Simulation summary

r2SCAN run on HgAu2F8 (P4/mcc) finished: main component Vzz of the EFG tensor at F = 22.0 ×10²¹ V/m², (Vxx − Vyy)/Vzz at the F site = 0.23